Relaxed structures from a DFT study of N on O's site near the interface of amorphous Al2O3 on amorphous InGa3Zn2O8

They can include metastable forms and reference structures, such as a clean host or a free molecule. Learned potentials proposed many of the starting structures, and made any amorphous part.

A periodic cell (Al52Ga30In10NO157Zn20, charge +2, net moment 1 μB), relaxed in r2SCAN:
270
Lattice="11 0 0 0 11 0 0 0 25.3497" pbc="T T T"
Ga 8.368 3.911 0.241
O 7.876 9.404 0.221
O 0.29 9.931 0.291
In 2.519 3.927 0.452
Zn 7.574 0.352 0.718
Zn 3.617 0.694 0.698
O 5.605 7.22 0.693
Ga 9.595 9.115 0.923
Ga 5.547 5.253 0.958
Ga 3.464 7.372 0.99
O 8.972 5.471 1.143
O 5.808 3.209 1.219
O 3.695 5.495 1.161
In 0.004 6.216 1.247
O 1.539 7.753 1.187
O 8.986 2.825 1.622
O 3.007 2.308 1.678
Zn 10.927 2.888 1.702
O 3.309 10.105 1.718
O 0.381 1.011 1.784
Zn 1.455 9.723 1.905
O 8.993 10.576 2.138
O 6.272 0.36 2.179
O 0.814 4.473 2.304
O 9.871 7.812 2.31
Ga 6.039 2.102 2.626
Zn 8.314 6.413 2.745
O 6.024 5.522 2.788
O 3.955 7.833 2.775
O 7.271 8.007 3.085
Ga 10.297 0.398 3.163
Zn 8.681 3.682 3.275
Ga 5.64 7.293 3.331
Ga 3.875 9.871 3.436
Ga 2.819 2.017 3.452
In 7.297 10.02 3.453
O 0.381 9.845 3.599
O 0.951 6.728 3.835
O 4.643 2.552 3.863
Zn 4.776 4.584 3.875
Ga 10.712 8.084 3.94
O 7.277 2.457 3.957
O 2.886 0.35 4.124
Ga 1.266 4.828 4.056
O 10.008 1.867 4.301
O 8.73 5.25 4.294
Zn 2.794 7.145 4.28
O 5.435 9.781 4.401
O 1.751 2.956 4.576
O 3.113 5.224 4.667
O 8.643 10.692 4.937
O 2.962 8.907 5.022
Zn 1.621 10.341 5.104
Ga 8.313 1.534 5.223
O 5.196 7.22 5.159
Ga 5.476 2.461 5.558
O 5.895 4.267 5.606
O 10.036 8.006 5.612
Zn 10.691 2.956 5.845
O 0.521 4.727 5.802
Ga 4.628 8.847 5.946
O 6.653 1.178 6.139
In 7.81 4.995 6.181
Zn 4.814 5.852 6.391
O 8.756 2.872 6.532
In 2.454 3.896 6.481
Zn 10.739 6.349 6.577
O 4.028 2.438 6.731
In 9.105 9.568 6.669
O 0.619 10.313 6.699
O 4.515 10.441 6.982
O 7.075 9.169 7.226
Ga 6.29 10.818 7.354
O 0.956 2.532 7.458
O 9.195 5.711 7.483
O 1.355 7.041 7.452
Zn 1.528 0.668 7.663
O 3.65 5.081 7.749
O 6.32 5.966 7.65
O 4.232 8.03 7.746
Ga 0.894 8.747 7.743
O 8.854 0.249 8.074
Ga 4.395 1.914 8.447
O 10.126 8.767 8.356
In 7.993 2.199 8.487
Zn 2.916 6.734 8.646
Ga 3.851 9.76 8.643
O 6.065 1.143 8.701
In 6.172 7.801 8.748
O 3.089 0.724 8.862
Ga 5.409 4.805 8.929
O 2.054 9.425 8.966
Ga 0.327 2.738 9.194
O 7.077 3.953 9.161
Zn 8.693 5.122 9.224
O 9.634 3.22 9.642
O 0.216 0.886 9.688
O 4.412 3.285 9.673
O 5.429 9.644 9.665
Ga 9.48 7.845 9.776
Ga 9.552 10.943 9.794
O 4.864 6.293 9.943
O 7.777 7.208 9.92
O 1.483 3.938 10.013
Zn 1.849 0.013 10.286
O 10.062 6.2 10.326
Zn 6.235 0.204 10.534
O 8.129 0.995 10.52
O 2.219 6.978 10.623
O 9.751 9.393 10.844
Ga 3.037 3.329 10.88
In 0.801 5.566 11.123
O 2.921 9.932 11.398
O 2.38 1.757 11.584
In 9.152 2.506 11.656
Zn 7.918 6.276 11.711
Ga 4.465 6.393 11.73
Ga 2.264 8.353 11.882
O 5.287 1.043 12.03
O 3.507 4.7 12.065
O 8.428 4.442 12.22
O 6.131 6.806 12.431
Zn 3.597 0.323 12.526
O 10.161 0.608 12.46
O 0.123 3.079 12.596
Ga 0.844 1.362 12.716
Ga 9.871 9.092 12.682
O 3.595 7.559 12.932
O 8.533 7.804 12.888
O 0.654 8.354 12.92
O 0.328 5.691 13.151
Ga 6.195 1.811 13.367
O 8.043 1.96 13.502
Ga 6.796 8.203 13.514
O 1.963 0.254 13.63
O 6.102 3.637 13.643
Zn 4.279 4.169 13.703
Al 7.84 4.147 13.848
O 6.685 10.029 13.776
Al 10.969 4.18 13.934
Ga 9.137 0.586 14.24
Al 0.655 7.079 14.176
O 9.659 9.817 14.365
O 9.438 3.95 14.762
O 7.521 5.655 14.798
Al 3.777 7.57 14.769
O 10.729 1.342 14.942
O 4.26 5.727 14.948
O 5.557 1.345 15.096
O 2.112 6.807 15.066
O 5.815 7.649 15.092
O 3.382 9.357 15.094
Al 2.021 10.536 15.214
O 1.152 4.176 15.267
Al 6.459 10.803 15.322
O 3.414 3.366 15.419
O 10.373 7.219 15.359
Al 5.905 5.849 15.637
Al 2.647 5.185 15.686
Al 8.787 6.486 15.798
O 8.067 0.336 15.899
Al 9.998 8.957 15.928
N 10.868 2.107 16.033
Al 1.762 2.606 16.034
O 2.418 0.997 16.123
O 0.676 9.701 16.062
Al 4.892 2.663 16.174
O 8.332 8.202 16.162
Al 9.609 3.49 16.538
O 5.841 4.158 16.459
O 5.757 9.784 16.535
Al 6.659 8.238 16.792
Al 4.091 9.345 16.758
O 4.042 7.612 16.928
O 8.973 5.158 16.997
O 8.019 2.826 17.073
O 6.715 6.388 17.213
Al 8.005 1.125 17.511
Al 7.28 4.444 17.459
O 2.56 5.312 17.452
O 4.445 1.947 17.684
O 2.933 10.186 17.654
Al 1.181 9.644 17.811
O 1.739 2.703 17.857
Al 2.821 1.008 17.991
Al 2.906 6.96 18.104
O 10.403 3.49 18.204
O 1.471 7.959 18.213
O 10.307 9.146 18.175
O 6.613 0.546 18.382
O 9.491 0.838 18.438
Al 1.342 4.402 18.467
O 6.94 8.54 18.52
O 1.029 0.291 18.583
Al 0.036 1.848 18.582
O 0.209 5.746 18.59
Al 9.551 5.088 19.004
Al 7.34 6.853 19.005
Al 10.844 7.462 18.989
O 9.09 6.882 19.104
Al 5.264 1.536 19.249
O 7.586 4.81 19.151
Al 9.581 10.299 19.373
Al 6.463 9.998 19.547
O 4.743 9.367 19.581
O 3.498 0.953 19.701
O 3.545 6.767 19.719
O 2.009 4.306 20.136
O 6.035 6.45 20.137
O 6.076 2.9 20.158
O 0.595 1.962 20.27
O 8.107 10.193 20.253
Al 1.113 0.205 20.509
Al 6.223 4.698 20.584
Al 4.973 7.857 20.576
O 2.187 9.768 20.594
O 5.782 0.45 20.671
O 9.905 4.715 20.704
O 0.289 7.503 20.7
Al 3.879 10.472 20.704
O 10.569 10.384 20.791
Al 3.069 5.553 20.889
Al 1.43 3.064 21.304
O 4.476 4.611 21.415
O 6.374 8.752 21.381
Al 6.683 1.798 21.525
Al 0.162 5.843 21.597
Al 1.812 8.194 21.557
O 3.706 8.225 21.849
Al 7.744 9.649 21.906
O 8.361 2.378 21.968
O 1.919 6.309 21.976
O 7.287 4.899 22.056
Al 8.962 4.227 22.16
O 1.121 0.463 22.293
O 2.804 2.47 22.284
O 0.543 4.035 22.43
O 4.002 10.936 22.508
Al 10.734 10.235 22.618
Al 4.24 3.412 22.701
O 9.209 9.093 22.728
O 9.87 6.044 22.8
O 7.213 0.166 22.85
O 5.725 2.471 22.869
O 0.923 8.883 23.047
Al 2.593 0.849 23.082
O 5.1 6.427 23.373
Al 8.581 1.457 23.494
Al 6.667 5.794 23.461
Al 4.298 7.937 23.47
Al 5.479 10.847 23.53
Al 9.341 7.504 23.561
O 10.054 0.523 23.894
O 9.337 3.732 23.944
O 7.662 7.157 24.023
Al 0.1 3.996 24.101
O 5.514 9.158 24.065
O 4.125 3.519 24.454
O 2.981 8.059 24.627
O 2.17 0.574 24.728
Al 5.77 2.615 24.795
O 6.708 4.617 24.841
Al 1.15 8.429 24.792
O 5.188 0.881 24.919
O 7.593 1.955 24.888
O 0.984 5.205 25.004
O 10.361 7.737 24.991
O 0.582 2.627 25.106
Al 6.667 8.232 25.062
Al 0.467 0.783 25.262

A periodic cell (Al52Ga30In10NO157Zn20, net moment 1 μB), relaxed in r2SCAN:
270
Lattice="11 0 0 0 11 0 0 0 25.3497" pbc="T T T"
Ga 8.356 3.907 0.235
O 7.858 9.382 0.236
O 0.279 9.914 0.29
In 2.512 3.905 0.426
Zn 7.543 0.334 0.705
Zn 3.599 0.675 0.662
O 5.615 7.203 0.766
Ga 9.58 9.099 0.929
Ga 5.536 5.241 0.965
Ga 3.421 7.343 1.009
O 5.779 3.196 1.208
O 3.678 5.473 1.162
O 8.939 5.464 1.171
In 10.971 6.193 1.239
O 1.502 7.731 1.204
O 8.97 2.821 1.619
O 2.985 2.288 1.663
Zn 10.914 2.876 1.687
O 3.286 10.108 1.722
O 0.359 0.996 1.764
Zn 1.437 9.709 1.903
O 8.973 10.561 2.139
O 6.258 0.35 2.179
O 0.775 4.468 2.319
O 9.853 7.8 2.324
Ga 6.021 2.094 2.616
O 5.993 5.5 2.808
Zn 8.295 6.406 2.773
O 3.91 7.821 2.787
O 7.25 7.99 3.136
Ga 10.282 0.384 3.151
Zn 8.673 3.675 3.278
Ga 5.606 7.282 3.321
Ga 2.804 2.005 3.441
Ga 3.84 9.857 3.445
In 7.272 10.01 3.464
O 0.366 9.834 3.596
O 7.259 2.448 3.947
O 4.628 2.536 3.86
Zn 4.751 4.571 3.902
O 0.935 6.715 3.88
Ga 10.699 8.074 3.954
O 2.853 0.341 4.124
Ga 1.248 4.809 4.071
O 9.992 1.85 4.284
O 8.709 5.235 4.311
Zn 2.78 7.133 4.333
O 5.403 9.766 4.399
O 1.737 2.94 4.566
O 3.088 5.203 4.68
O 8.633 10.674 4.934
O 2.932 8.913 5.042
Zn 1.588 10.351 5.12
Ga 8.293 1.515 5.21
O 5.131 7.213 5.157
Ga 5.468 2.442 5.558
O 5.879 4.252 5.623
O 10.021 7.994 5.628
O 0.503 4.685 5.819
Zn 10.693 2.894 5.854
Ga 4.602 8.845 5.972
O 6.635 1.143 6.12
In 7.79 4.98 6.205
Zn 4.78 5.853 6.41
O 8.742 2.855 6.504
In 2.429 3.854 6.514
Zn 10.728 6.317 6.574
O 4.025 2.42 6.731
In 9.098 9.558 6.685
O 0.531 10.292 6.675
O 4.515 10.434 6.999
O 7.063 9.149 7.202
O 0.949 2.441 7.431
O 1.336 7.035 7.432
Ga 6.293 10.801 7.384
O 9.173 5.732 7.481
O 6.298 5.989 7.648
Zn 1.504 0.567 7.742
O 3.623 5.075 7.749
Ga 0.845 8.726 7.727
O 4.197 8.027 7.79
O 8.827 0.231 8.08
Ga 4.416 1.906 8.446
O 10.108 8.81 8.438
In 8.018 2.204 8.474
O 6.101 1.158 8.698
Zn 2.85 6.681 8.704
Ga 3.84 9.765 8.678
In 6.165 7.808 8.768
O 3.123 0.724 8.893
Ga 5.427 4.813 8.937
O 2.002 9.521 8.87
O 7.109 3.979 9.102
Ga 0.363 2.721 9.194
Zn 8.747 5.127 9.239
O 9.647 3.221 9.524
O 5.473 9.688 9.629
O 0.22 0.865 9.704
O 4.478 3.28 9.661
O 1.588 3.941 9.837
Ga 9.565 10.921 9.786
Ga 9.51 7.871 9.883
O 4.857 6.285 9.961
O 7.781 7.295 9.954
Zn 1.867 0.021 10.346
O 10.049 6.198 10.38
Zn 6.276 0.233 10.552
O 8.187 1.001 10.55
O 2.068 6.887 10.605
Ga 3.063 3.33 10.828
O 9.804 9.442 10.957
In 0.714 5.352 11.226
O 2.971 9.786 11.281
O 2.413 1.733 11.502
In 9.154 2.617 11.624
Zn 7.86 6.296 11.715
Ga 4.466 6.354 11.761
Ga 2.199 8.259 11.856
O 5.253 1.01 12.024
O 3.542 4.663 12.039
O 0.018 3.459 12.12
O 8.234 4.456 12.148
O 6.105 6.907 12.403
Zn 3.596 0.176 12.487
O 10.227 0.987 12.738
Ga 1.004 1.552 12.768
Ga 9.902 9.018 12.795
O 3.521 7.483 12.937
O 8.529 7.796 12.939
O 0.65 8.285 12.973
Ga 6.098 1.894 13.345
O 0.585 5.625 13.309
O 1.909 0.037 13.469
O 7.95 2.026 13.484
Ga 6.792 8.249 13.525
O 6.01 3.703 13.654
Al 7.846 4.1 13.83
Zn 4.115 4.159 13.771
O 6.701 10.07 13.761
Al 0.179 4.032 13.951
O 1.35 2.705 14.088
Ga 9.123 0.702 14.243
Al 0.719 7.044 14.287
O 9.712 9.938 14.388
O 9.514 3.858 14.626
O 7.553 5.633 14.77
Al 3.78 7.542 14.771
O 4.245 5.749 14.988
O 5.519 1.387 15.079
O 5.814 7.651 15.065
O 3.425 9.34 15.065
Al 2.061 10.529 15.124
O 2.143 6.866 15.241
Al 6.466 10.876 15.292
O 10.37 7.294 15.364
O 3.361 3.473 15.496
Al 5.922 5.822 15.595
O 8.09 0.421 15.85
O 0.919 4.383 15.764
Al 8.791 6.531 15.765
Al 1.602 2.534 15.867
Al 2.583 5.189 15.852
O 2.483 0.978 16.035
Al 10.015 9.01 15.978
O 0.733 9.713 16.023
O 8.309 8.258 16.094
Al 4.85 2.727 16.159
N 10.813 1.958 16.381
Al 9.795 3.542 16.447
O 5.883 4.164 16.446
O 5.785 9.832 16.49
Al 6.631 8.245 16.733
Al 4.121 9.386 16.715
O 9.043 5.191 16.928
O 8.125 2.886 17.032
O 4.152 7.679 17.018
O 6.768 6.405 17.153
Al 7.364 4.456 17.39
Al 8.08 1.204 17.476
O 2.676 5.354 17.6
O 4.476 1.985 17.665
O 3.01 10.221 17.669
O 1.798 2.671 17.793
Al 1.254 9.67 17.755
Al 2.836 1.072 17.923
O 10.292 9.148 18.078
O 10.465 3.555 18.241
Al 2.976 7.015 18.157
O 1.518 8.006 18.222
O 6.645 0.603 18.309
Al 0.021 1.794 18.35
Al 1.317 4.371 18.382
O 9.423 0.799 18.528
O 6.932 8.57 18.455
O 1.037 0.244 18.559
O 0.25 5.791 18.589
Al 7.356 6.874 18.935
Al 10.875 7.486 18.943
Al 9.593 5.111 18.952
O 7.606 4.85 19.095
O 9.107 6.918 19.053
Al 5.282 1.589 19.215
Al 6.489 10.094 19.39
Al 9.541 10.243 19.356
O 3.554 0.973 19.665
O 4.847 9.388 19.698
O 3.557 6.835 19.797
O 6.083 2.965 20.128
O 1.974 4.3 20.105
O 6.065 6.493 20.101
O 0.572 1.936 20.163
O 8.057 10.03 20.249
Al 1.06 0.207 20.445
Al 6.25 4.751 20.538
O 5.88 0.513 20.627
O 2.196 9.795 20.598
O 9.875 4.77 20.679
O 0.291 7.546 20.672
Al 5.007 7.865 20.674
Al 3.867 10.507 20.677
O 10.542 10.337 20.767
Al 3.033 5.537 20.852
Al 1.366 3.041 21.224
O 4.472 4.645 21.405
Al 6.684 1.881 21.483
Al 0.135 5.878 21.533
Al 1.822 8.197 21.542
O 6.33 8.586 21.699
O 3.675 8.226 21.906
Al 7.698 9.576 21.923
O 8.358 2.374 21.994
O 7.289 4.913 22.045
O 1.883 6.287 21.955
O 2.767 2.483 22.241
Al 8.988 4.252 22.16
O 1.084 0.467 22.252
O 0.461 3.972 22.392
O 4.015 10.968 22.477
Al 10.723 10.211 22.585
Al 4.213 3.417 22.66
O 9.2 9.077 22.735
O 5.715 2.494 22.845
O 9.879 6.068 22.778
O 7.209 0.103 22.888
Al 2.565 0.855 23.029
O 0.918 8.877 23.047
Al 8.529 1.367 23.473
Al 6.656 5.788 23.46
O 5.082 6.414 23.474
Al 4.289 7.936 23.504
Al 5.469 10.819 23.53
Al 9.323 7.496 23.564
O 10.037 0.496 23.886
O 9.323 3.81 23.965
Al 0.09 3.982 24.077
O 7.658 7.127 24.07
O 5.439 9.17 24.19
O 4.099 3.504 24.424
O 2.154 0.566 24.685
O 2.953 8.03 24.652
Al 5.758 2.622 24.767
O 6.687 4.593 24.838
Al 1.129 8.412 24.788
O 5.178 0.889 24.901
O 7.588 1.94 24.875
O 0.974 5.183 24.998
O 10.345 7.72 24.999
O 0.561 2.612 25.093
Al 6.641 8.209 25.087
Al 0.448 0.767 25.233

A periodic cell (Al52Ga30In10NO157Zn20, charge -1), relaxed in r2SCAN:
270
Lattice="11 0 0 0 11 0 0 0 25.3497" pbc="T T T"
Ga 8.349 3.904 0.24
O 7.849 9.363 0.233
O 0.264 9.898 0.288
In 2.5 3.893 0.426
Zn 7.529 0.313 0.708
Zn 3.575 0.665 0.656
O 5.614 7.193 0.776
Ga 9.568 9.08 0.933
Ga 5.527 5.233 0.966
Ga 3.404 7.334 1.01
O 5.763 3.181 1.21
O 3.667 5.464 1.152
O 8.925 5.462 1.177
In 10.959 6.178 1.236
O 1.487 7.717 1.197
O 8.959 2.82 1.625
O 2.966 2.276 1.667
Zn 10.907 2.859 1.694
O 3.268 10.099 1.722
O 0.336 0.976 1.763
Zn 1.418 9.701 1.906
O 8.962 10.543 2.143
O 6.255 0.339 2.187
O 0.764 4.459 2.325
O 9.85 7.786 2.331
Ga 6.022 2.085 2.621
O 5.982 5.494 2.811
Zn 8.288 6.389 2.797
O 3.896 7.813 2.785
O 7.245 7.981 3.146
Ga 10.265 0.37 3.165
Zn 8.68 3.657 3.3
Ga 5.595 7.279 3.317
Ga 3.824 9.848 3.447
Ga 2.805 2.002 3.45
In 7.269 10.003 3.483
O 0.359 9.823 3.604
O 4.63 2.527 3.868
Zn 4.759 4.562 3.923
O 0.94 6.71 3.884
O 7.259 2.434 3.953
Ga 10.696 8.06 3.965
O 2.84 0.334 4.122
Ga 1.248 4.801 4.079
O 9.989 1.854 4.284
O 8.698 5.219 4.333
Zn 2.783 7.127 4.358
O 5.393 9.756 4.392
O 1.737 2.936 4.573
O 3.088 5.194 4.682
O 8.655 10.669 4.931
O 2.928 8.915 5.049
Zn 1.58 10.351 5.136
Ga 8.293 1.506 5.227
O 5.107 7.214 5.153
Ga 5.476 2.43 5.569
O 5.889 4.243 5.635
O 10.01 7.981 5.637
O 0.506 4.682 5.827
Zn 10.69 2.891 5.879
Ga 4.602 8.852 5.984
O 6.633 1.116 6.113
In 7.797 4.964 6.252
Zn 4.787 5.854 6.413
O 8.747 2.835 6.52
In 2.427 3.848 6.535
Zn 10.735 6.316 6.602
O 4.033 2.424 6.739
In 9.118 9.562 6.705
O 0.516 10.287 6.683
O 4.528 10.442 7.002
O 7.078 9.152 7.196
O 0.948 2.439 7.448
O 1.355 7.045 7.426
Ga 6.305 10.799 7.42
O 9.2 5.697 7.512
O 6.302 6.017 7.641
O 3.627 5.086 7.747
Zn 1.481 0.554 7.794
O 4.205 8.044 7.805
Ga 0.85 8.725 7.752
O 8.84 0.23 8.104
Ga 4.438 1.92 8.457
In 8.047 2.208 8.525
O 10.119 8.807 8.464
O 6.125 1.179 8.707
Zn 2.869 6.693 8.717
Ga 3.851 9.787 8.691
In 6.184 7.821 8.783
O 3.149 0.735 8.902
Ga 5.445 4.83 8.941
O 2.005 9.561 8.864
O 7.126 4.003 9.049
Ga 0.368 2.733 9.223
Zn 8.788 5.115 9.296
O 9.655 3.216 9.569
O 5.512 9.723 9.603
O 0.251 0.866 9.707
O 4.497 3.301 9.66
O 1.609 3.956 9.823
Ga 9.587 10.934 9.813
Ga 9.527 7.905 9.943
O 4.867 6.297 9.965
O 7.797 7.332 9.975
Zn 1.915 0.054 10.386
O 10.077 6.224 10.384
Zn 6.305 0.245 10.586
O 8.215 1.009 10.578
O 2.07 6.929 10.592
Ga 3.079 3.345 10.826
O 9.831 9.479 10.995
In 0.742 5.372 11.223
O 3.026 9.791 11.276
O 2.443 1.745 11.493
Zn 7.891 6.327 11.743
In 9.18 2.568 11.754
Ga 4.481 6.35 11.777
Ga 2.212 8.284 11.869
O 5.303 1.052 12.036
O 3.528 4.682 12.031
O 0.03 3.499 12.112
O 8.247 4.489 12.115
O 6.119 6.914 12.395
Zn 3.684 0.161 12.515
Ga 1.06 1.561 12.783
O 10.299 1 12.875
O 3.524 7.479 12.943
Ga 9.894 9.143 12.872
O 8.548 7.858 12.955
O 0.663 8.341 12.986
O 0.677 5.66 13.298
Ga 6.184 1.932 13.362
O 1.981 0.045 13.466
Ga 6.785 8.247 13.527
O 8.004 2.19 13.568
O 5.968 3.744 13.62
O 6.593 10.041 13.717
Zn 4.074 4.121 13.768
Al 7.849 4.103 13.801
Al 0.217 4.078 13.932
O 1.442 2.78 14.038
Al 0.755 7.081 14.281
O 9.766 9.973 14.504
O 9.558 4.032 14.611
Ga 9.67 0.883 14.775
O 7.534 5.624 14.765
Al 3.793 7.526 14.784
O 4.237 5.732 14.988
O 5.549 1.381 15.07
O 5.809 7.625 15.068
O 3.453 9.329 15.058
Al 2.081 10.496 15.115
Al 6.524 10.864 15.249
O 2.155 6.863 15.266
O 10.401 7.261 15.359
O 3.365 3.457 15.51
Al 5.914 5.795 15.59
Al 8.832 6.471 15.708
Al 1.522 2.499 15.827
O 0.924 4.364 15.785
O 8.086 0.379 15.896
Al 2.591 5.163 15.851
O 2.45 0.961 16.02
Al 10.032 8.961 16.008
O 0.793 9.632 16.022
N 10.67 1.849 16.098
Al 4.855 2.705 16.141
O 8.326 8.184 16.089
Al 9.819 3.521 16.4
O 5.881 4.14 16.44
O 5.822 9.821 16.469
Al 6.651 8.22 16.715
Al 4.157 9.384 16.7
O 9.035 5.181 16.939
O 8.126 2.877 17.021
O 4.145 7.678 17.023
O 6.725 6.379 17.172
Al 7.362 4.442 17.375
Al 8.049 1.195 17.467
O 2.672 5.327 17.605
O 4.456 1.977 17.655
O 1.725 2.616 17.746
Al 1.295 9.639 17.74
O 3.041 10.216 17.661
Al 2.825 1.063 17.889
Al 2.975 6.994 18.146
O 10.276 9.118 18.054
O 10.453 3.525 18.195
O 1.518 7.985 18.245
O 6.623 0.608 18.336
Al 0.003 1.768 18.251
Al 1.289 4.34 18.343
O 6.933 8.558 18.446
O 1.02 0.215 18.515
O 9.417 0.79 18.502
O 0.238 5.769 18.588
Al 9.578 5.083 18.921
Al 7.342 6.852 18.917
Al 10.857 7.466 18.932
O 7.589 4.821 19.092
O 9.094 6.895 19.062
Al 5.257 1.581 19.208
Al 9.528 10.23 19.326
Al 6.476 10.079 19.37
O 3.526 0.97 19.654
O 4.84 9.371 19.7
O 3.554 6.813 19.79
O 0.558 1.912 20.119
O 6.061 2.948 20.134
O 1.961 4.263 20.077
O 6.064 6.48 20.106
O 8.043 10.033 20.24
Al 1.048 0.194 20.407
Al 6.251 4.736 20.525
O 5.835 0.497 20.641
O 2.194 9.786 20.588
O 9.861 4.748 20.66
O 0.273 7.541 20.664
Al 4.995 7.846 20.667
O 10.534 10.312 20.739
Al 3.869 10.511 20.666
Al 3.015 5.504 20.825
Al 1.338 3.011 21.195
O 4.456 4.631 21.405
Al 6.66 1.865 21.481
Al 0.111 5.87 21.498
Al 1.813 8.181 21.523
O 6.314 8.569 21.707
O 1.859 6.254 21.926
O 3.659 8.194 21.904
Al 7.682 9.562 21.909
O 8.339 2.352 21.995
O 7.283 4.89 22.043
Al 8.988 4.228 22.149
O 1.062 0.455 22.227
O 2.746 2.468 22.233
O 0.422 3.92 22.379
O 3.992 10.948 22.481
Al 10.714 10.195 22.558
Al 4.193 3.4 22.654
O 9.188 9.063 22.719
O 5.698 2.477 22.849
O 9.872 6.055 22.761
O 7.191 0.082 22.888
Al 2.539 0.839 23.014
O 0.908 8.862 23.036
Al 8.509 1.341 23.471
Al 6.65 5.767 23.455
O 5.078 6.4 23.492
Al 4.278 7.918 23.5
Al 5.45 10.802 23.528
Al 9.316 7.482 23.55
O 10.023 0.477 23.878
O 9.306 3.807 23.968
Al 0.076 3.958 24.068
O 7.653 7.109 24.064
O 5.424 9.154 24.193
O 4.081 3.486 24.421
O 2.941 8.016 24.65
O 2.13 0.552 24.674
Al 5.744 2.604 24.768
O 6.677 4.578 24.841
Al 1.116 8.4 24.78
O 5.162 0.871 24.903
O 7.575 1.918 24.877
O 0.96 5.161 24.992
O 10.333 7.704 24.991
O 0.54 2.595 25.097
Al 6.632 8.189 25.08
Al 0.426 0.75 25.229
